Computed values

oxygen vacancy in amorphous mixed Ga–Zn oxide, metal ratio Ga:Zn = 5:1, Fermi level at the conduction band edge, relative to ½O2
functional: HISS
remark: a learned potential made the glass; not checked against measurements
standard deviation over samples of the lowest formation energy among all sites, charge +2: 0.32 eV
standard deviation over samples of the lowest formation energy among all sites, charge 0: 0.17 eV

hydrogen interstitial in low-density a-InGaZnO4 with a density of 5.53 g cm⁻³, Fermi level at the conduction band edge, relative to ½H2
functional: HSE06 (relaxed in HSE06)
remark: a learned potential made the glass; not checked against measurements
standard deviation over samples of the lowest formation energy among all sites, charge +1: 0.13 eV
standard deviation σ over samples of the formation energy E_f(q = -1) at each sample's most stable site, with q = -1 limited to hydride geometries: 0.25 eV